Calculated properties

OsSbTe in P2_1/c was studied in HSE06, where its calculated band gap equals 1.54 eV. A neutral interstitial oxygen atom in ZrPd12Bi3 in P4/mmm (32-atom simulation cell) was studied in r2SCAN+D3(BJ)-ATM, where its density of states within about 0.4 eV of the Fermi level equals 0.475 states/eV per atom. Within r2SCAN+rVV10, Ni5Ga2Si in I4/mmm (remark: doubtful: the average over energy may be far from the value at the Fermi level itself, and can even change the other way) is found to have a density of states within about 0.4 eV of the Fermi level of 0.560 states/eV per atom. A (111)-cut slab of Ag3ZnIn8 (≈11 Å thick, In → Al substitution at the outermost In sites) was studied in PBEsol, where its work function equals 4.23 eV.